DFT results

Formula, Space group, System, Method, Result
CsYTe2, P63/mmc, -, HSE, "calculated smallest direct band-gap energy E_g,dir 2.79 eV"
MgSe, P6₃/mmc, "temperature: 300, carriers: holes, doping: 19", r²SCAN, input longitudinal modulus for the AMSET calculation 78 GPa